Simulation summary

At the GGA-PBE level, WTiO4 (space group P21/c) (+2% uniaxial strain along [100]) shows a longest Ti–X distance (X = first-shell neighbor) of 2.053 Å and a mean ε_trans of -0.678 %.
According to GGA-PBE, titanium(IV) oxide(B) (+1.2% uniaxial strain along [001]) has a longest Ti–X distance (X = first-shell neighbor) of 2.186 Å and a mean ε_trans of -0.363 %.
At the GGA-PBEsol level, HfTiN (space group Cmmm) (-1.2% uniaxial strain along [010]) shows a longest Ti–X distance (X = first-shell neighbor) of 2.098 Å and a mean ε_trans of 0.275 %.
According to GGA-PBEsol, Ti3Nb2Cr3N8 (space group Pm) (+3.6% biaxial strain in the (010) plane) has a longest Ti–X distance (X = first-shell neighbor) of 2.278 Å and an ε⊥ (normal to the (010) plane) of -2.391 %.
At the GGA-PBEsol level, pseudobrookite iron(III) titanate (+1.5% biaxial strain in the (100) plane) shows a longest Ti–X distance (X = first-shell neighbor) of 2.098 Å and an ε⊥ (normal to the (100) plane) of -1.521 %.
According to LDA, TiZr2O6 (space group Immm) (at 2.5 GPa) has a longest Ti–X distance (X = first-shell neighbor) of 2.108 Å and a volumetric strain of -0.896 %.
At the r²SCAN level, TiIr2NbO8 (space group Cmmm) (at 12 GPa) shows a longest Ti–X distance (X = first-shell neighbor) of 1.971 Å and a volumetric strain of -4.059 %.
According to GGA-PBE, CaPbTi2O5S (space group Amm2) (at 2.5 GPa) has a longest Ti–X distance (X = first-shell neighbor) of 1.941 Å and a volumetric strain of -2.876 %.
According to r²SCAN, Sr2HfTiO6 (space group Pmm2) has a longest Ti–X distance (X = first-shell neighbor) of 2.201 Å.
According to GGA-PBE, TiMo (space group Cmmm) (+1% uniaxial strain along [010]) has a longest Ti–X distance (X = first-shell neighbor) of 3.186 Å and a mean ε_trans of -0.348 %.
According to r²SCAN, HfTiO4 (space group Pmmm) (-1.2% uniaxial strain along [100]) has a longest Ti–X distance (X = first-shell neighbor) of 2.051 Å and a mean ε_trans of 0.389 %.
According to GGA-PBEsol, Nb2TiVS8 (space group Cm) (+3% biaxial strain in the (001) plane) has a longest Ti–X distance (X = first-shell neighbor) of 2.498 Å and an ε⊥ (normal to the (001) plane) of -1.424 %.
At the r²SCAN level, Ti2PtPdSi4 (space group Pm) (+2% uniaxial strain along [010]) shows a longest Ti–X distance (X = first-shell neighbor) of 2.827 Å and a mean ε_trans of -0.795 %.
At the GGA-PBE level, Ti8BiO7 (space group Cmmm) (+1.2% biaxial strain in the (001) plane) shows a longest Ti–X distance (X = first-shell neighbor) of 2.095 Å and an ε⊥ (normal to the (001) plane) of -0.782 %.
According to r²SCAN, Ba3Ti2ZrO9 (space group Cmmm) has a longest Ti–X distance (X = first-shell neighbor) of 2.045 Å.
At the r²SCAN level, Hf2ZrTiO8 (space group C222) (-0.8% uniaxial strain along [001]) shows a longest Ti–X distance (X = first-shell neighbor) of 2.043 Å and a mean ε_trans of 0.337 %.
According to r²SCAN, Ti8CN7 (space group Cmmm) (+3% biaxial strain in the (001) plane) has a longest Ti–X distance (X = first-shell neighbor) of 2.225 Å and an ε⊥ (normal to the (001) plane) of -1.243 %.
According to GGA-PBEsol, NbTi3O8 (space group P2/m) (+1% biaxial strain in the (010) plane) has a longest Ti–X distance (X = first-shell neighbor) of 2.027 Å and an ε⊥ (normal to the (010) plane) of -0.696 %.
According to GGA-PBEsol, Ti3MoSi3Ge (space group Pm) (-1% biaxial strain in the (001) plane) has a longest Ti–X distance (X = first-shell neighbor) of 2.961 Å and an ε⊥ (normal to the (001) plane) of 1.030 %.